Simulation summary

noncentrosymmetric orthorhombic Pca2₁ polymorph of Hf0.25Zr0.75O2, zero stress, single Zr24Hf8O64 SQS, lowest-energy unconstrained switching path found, 32 f.u. reversed by LDA (remark: not checked against measurements; its saddle is one of uniform reversal) => switching barrier 45.7 meV per formula unit
tungsten disilicide (space group I4/mmm), vacancy-mediated Sn diffusion, occupying the Si lattice site, associated with a missing Si atom by r2SCAN (remark: not checked against measurements; may not be converged with the cell's size) => solute-vacancy binding energy (positive if they attract) 0.54 eV
CH3CCHC(CH3)O(ads) → CH3CCHCCH3(ads) + O(ads) on IrAl(110) with mixed Al/Ir termination by harmonic transition-state theory on r2SCAN+rVV10//rev-vdW-DF2 (remark: the same calculation in rev-vdW-DF2 missed its lab check on barriers) => log10 of the forward rate constant in s⁻¹ (200 °C) 7.2, log10 of the forward rate constant in s⁻¹ (300 °C) 8.2, log10 of the forward rate constant in s⁻¹ (400 °C) 8.9, log10 of the backward rate constant in s⁻¹ (300 °C, per site at unit coverages) 2.6
dissociative electron ionisation of an isolated WO2F2 molecule into WOF2⁺, atomic oxygen and 2 outgoing electrons by r2SCAN-D4//ωB97X-D3(BJ) (remark: not checked against measurements) => thermochemical threshold energy at 0 K 16.42 eV
C (space group Fd-3m), vacancy of C, charge +1, spin 1/2, about C2v symmetry, nucleus: C with 3 C at 1.49 Å, 2.72 Å from the atom with the most spin, mean of 2 alike by HSE06 => principal ¹³C hyperfine value (smallest in size) -10.3 MHz, principal ¹³C hyperfine value (middle in size) -11.7 MHz, principal ¹³C hyperfine value (largest in size) -46.5 MHz, core-polarization part of the isotropic ¹³C hyperfine coupling 14.3 MHz
gas-phase Br-loss channel [BH2Br]⁺ → [BH2]⁺ + Br by ωB97M-V//ωB97X-D3(BJ) (remark: not checked against measurements) => dissociation energy at 0 K 2.01 eV
gaseous SbMe2(SMe), name: (methanethiolato)dimethylantimony by r2SCAN-D4//ωB97X-D3(BJ) (remark: not checked against measurements) => vertical ionization energy 8.11 eV, adiabatic ionization energy 7.71 eV, adiabatic electron affinity 0.16 eV, anion vertical detachment energy 0.81 eV
gaseous HfHCpCl2 by ωB97X-D3(BJ) => dipole moment 3.80 D
the reaction BHOH* → BOH* + H* on Mo(110) by RPBE//rev-vdW-DF2 => activation barrier from the adsorbed reactant 0.14 eV
silver (space group Fm-3m), O interstitial defect by LAK + defect scattering theory => residual resistivity in the dilute limit 5.77 μΩ cm per at.%
self-supporting (112)-cut sheet of tetragonal anatase (I41/amd) TiO2 made up of 6 layers of cations, surface loading of 1 NH3 for every 29 Å² of each face by PBEsol on r2SCAN+rVV10 geometries (remark: not checked against measurements; these methods wrongly put other TiO2 phases below rutile) => energy relative to the bulk rutile (P42/mnm) phase and free NH3 at 0 K -7.0 meV per cation, energy of the crystal that it was cut from relative to the bulk rutile (P42/mnm) phase -63.4 meV per cation
amorphous In-Ga-Zn-O (In:Ga:Zn = 4:2:3), mean spectrum of 8 random O atoms, defect-free, melt-quenched sample 2, broadened by 1 eV, energy scale aligned to the experimental peak of ZnO by LAK with a full core hole on r2SCAN geometries (remark: not checked against measurements; a learned potential made the glass) => peak cross-section of the O K-edge absorption (the only peak) 0.80 Mb
4H-silicon carbide, pair made of the C vacancy and a Si-on-C antisite, 4H polytype, charge +1, spin 1/2, on the quasi-cubic site of C and the quasi-cubic site of C, about C1 symmetry, nucleus: Si with 3 C at 1.84 to 1.88 Å, with the most spin by PBEsol on HSE06 geometries (remark: the isotropic part lacks core polarization) => isotropic ²⁹Si hyperfine coupling a -118 MHz, axial ²⁹Si hyperfine coupling b (A∥ = a + 2b) -21.7 MHz
rutile GeO2 (space group P42/mnm), Ga on Ge's site, charge -1 by HSE06 => distance from Ga to O (the 4 nearest O) 1.94 Å, stretching force constant between Ga and O (the 4 nearest O) 6.0 eV/Å², distance from Ga to O (the 5th to 6th nearest O) 1.96 Å, stretching force constant between Ga and O (the 5th to 6th nearest O) 4.3 eV/Å²
dried amorphous SiO2, with strained, exposed Si and 1.4 free OH per nm², surface Si atom (bonded to 4 O, and to F of the adsorbate; 1.5 Å below the adsorbate-free surface's top heavy atom) beside intact adsorbed XeF2, coverage 0.69 per nm² by r2SCAN+rVV10 (remark: one small patch, and a learned potential made the glass; the surface is metastable, as it has a lower form; at best metastable, as a reacted form is lower) => shortest bond length Si-O 1.71 Å, longest bond length Si-O 1.73 Å, bond length Si-F (to the adsorbate) 1.78 Å
the gas-phase ion-pair formation e⁻ + BCl2(OH2) → BCl(OH2)⁺ + Cl⁻ + e⁻ by PBE0-D3(BJ)//ωB97X-D3(BJ) (remark: not checked against measurements) => thermochemical threshold energy at 0 K 7.53 eV